| Crystal | System | Functional | Remark | Distance from the Cl solute to the nearest Mo atom [Å] | Distance from the Cl solute to the nearest N atom [Å] | Distance from the Cl solute to the nearest Si atom [Å] | Distance from the Cl solute to the nearest Al atom [Å] | Bader charge of solute Cl [e] | Site volume of the Cl solute from Voronoi tessellation [Å3] |
|---|---|---|---|---|---|---|---|---|---|
| Cl-for-Si substitution at the coincidence interface of N-terminated wurtzite AlN(000$\bar{1}$) on tetragonal MoSi$_2$(110) | preferred site, area per solute 0.71 nm², surface cell ratio 4:9, relative rotation 0.1°, residual AlN strain -2.8% / -3.1% | r2SCAN | an idealized interface, with no sites tried inside the AlN | 2.43 | 2.54 | 2.81 | 3.10 | -0.60 | 18.3 |